| Formula | Symmetry | Method | Position of the reflectivity dip [nm] | Reflectance at the dip minimum [%] |
|---|---|---|---|---|
| Sc2TiRh5Si2 | P4/mbm | r2SCAN meta-GGA | 580 | 47 |